{"formula": "β-gallia", "sg": "C2/m", "case": "Ga-site vacancy, 4-fold O-coordinated Ga site, mean distance 1.84 Å, total magnetic moment 3 μB for q = +2 and 2 μB for q = +1", "xc": "DFT (r2SCAN)", "remark": "the same atoms are lower as another defect; the spin is unsure; one charge would lose its carrier to a band; other motions may carry the capture; the carrier moves to other atoms on the way, and a lower barrier may exist; one vibration describes it poorly; from an extrapolated curve; such barriers missed their lab check, and real ones can be far lower", "Marcus electron-capture barrier, q = +2 [eV]": 0.61}
{"formula": "baddeleyite-type hafnium dioxide", "case": "Hf-site vacancy, total magnetic moment 1 μB for q = -1 and 0 μB for q = -2, metastable configuration at q = -1", "xc": "hybrid DFT (HSE06)", "remark": "one charge is never the lowest (negative U); the host also self-traps holes; such barriers missed their lab check, and real ones can be far lower", "hole capture barrier from Marcus theory (initial charge state -2) [eV]": 0.04}
{"formula": "diamond cubic elemental silicon", "sg": "Fd3̄m", "case": "As–Se defect pair (As_{Si}–Se_{Si}), net magnetization 0 μB (q = +1), 1 μB (q = 0)", "xc": "DD-r2SCAN", "remark": "such barriers missed their lab check, and real ones can be far lower", "Marcus electron-capture barrier, q = +1 [eV]": 0.23}
{"formula": "hexagonal lanthanum(III) oxide", "sg": "P3̄m1", "case": "O-site vacancy, O site with 6 La ligands, mean bond length 2.73 Å, net spin moment 0 μB when the charge is +2 and 1 μB when it is +1, metastable geometry at charge +2", "xc": "DD-r2SCAN", "remark": "such barriers missed their lab check, and real ones can be far lower", "Marcus electron-capture barrier, q = +2 [eV]": 0.65}
{"formula": "wurtzite GaN", "sg": "P63mc", "case": "Pt on Ga's site, net spin 3 μB at charge 0 and 2 μB at charge -1", "xc": "DD-r2SCAN", "remark": "the carrier changes its orbital on the way; such barriers missed their lab check, and real ones can be far lower", "Marcus electron-capture barrier, q = 0 [eV]": 0.09, "classical h⁺ capture barrier (CCD curve crossing, q_initial = -1) [eV]": 1.97, "hole capture barrier from Marcus theory (initial charge state -1) [eV]": 1.69}
{"formula": "beta-trisilicon tetranitride", "sg": "P6₃/m", "case": "Fe at an interstitial site, total magnetic moment 3 μB for q = -1 and 2 μB for q = -2, metastable configuration at q = -1", "xc": "HISS", "remark": "a lower electronic state was found; the carrier changes its orbital on the way; one vibration describes it poorly; such barriers missed their lab check, and real ones can be far lower", "Marcus electron-capture barrier, q = -1 [eV]": 0.00}
{"formula": "4H-carborundum", "case": "Ni at an interstitial site, net magnetization 1 μB (q = +1), 0 μB (q = 0)", "xc": "HISS", "remark": "the carrier changes its orbital on the way; such barriers missed their lab check, and real ones can be far lower", "hole capture barrier from Marcus theory (initial charge state 0) [eV]": 0.21}
{"formula": "sapphire (aluminium oxide)", "case": "Ir at an interstitial site, net magnetization 0 μB (q = -1), 1 μB (q = -2)", "xc": "HISS", "remark": "the same atoms are lower as another defect; one vibration describes it poorly; from an extrapolated curve; such barriers missed their lab check, and real ones can be far lower", "Marcus electron-capture barrier, q = -1 [eV]": 0.14, "hole capture barrier from Marcus theory (initial charge state -2) [eV]": 2.05}
{"formula": "diamond (carbon)", "case": "Ni at a substitutional site, net magnetization 1 μB (q = +1), 2 μB (q = 0)", "xc": "DFT (r2SCAN)", "remark": "the spin is unsure; the carrier changes its orbital on the way; such barriers missed their lab check, and real ones can be far lower", "hole capture barrier from Marcus theory (initial charge state 0) [eV]": 1.17}
{"formula": "ordered Hf₀.₅Zr₀.₅O₂", "sg": "Pc", "case": "H at an interstitial site, net magnetization 1 μB (q = 0), 0 μB (q = -1)", "xc": "DD-r2SCAN", "remark": "one charge is never the lowest (negative U); a lower electronic state was found; the host also self-traps holes; such barriers missed their lab check, and real ones can be far lower", "hole capture barrier from Marcus theory (initial charge state -1) [eV]": 0.01}
{"formula": "InGaZnO4", "sg": "P2/m", "case": "vacancy of Zn next to interstitial H, with its cations ordered, net spin 1 μB at charge 0 and 0 μB at charge -1", "xc": "hybrid DFT (HSE06)", "remark": "one charge is never the lowest (negative U); the carrier changes its orbital on the way; from an extrapolated curve; such barriers missed their lab check, and real ones can be far lower", "Marcus electron-capture barrier, q = 0 [eV]": 0.14, "classical h⁺ capture barrier (CCD curve crossing, q_initial = -1) [eV]": 0.07, "hole capture barrier from Marcus theory (initial charge state -1) [eV]": 0.07}
{"formula": "alpha-quartz SiO2", "sg": "P3221", "case": "vacancy of O next to a vacancy of Si, net spin 0 μB at charge +2 and 1 μB at charge +1, in a metastable form at charge +1", "xc": "HISS", "remark": "one charge is never the lowest (negative U); such barriers missed their lab check, and real ones can be far lower", "Marcus electron-capture barrier, q = +2 [eV]": 0.50, "classical h⁺ capture barrier (CCD curve crossing, q_initial = +1) [eV]": 0.85, "hole capture barrier from Marcus theory (initial charge state +1) [eV]": 0.26}